At the DFT-PBEsol level, the (11-20) surface of VMoN2 (space group P-6m2) (4.2 Å film) shows a calculated VBM–CBM gap of 0.0 eV.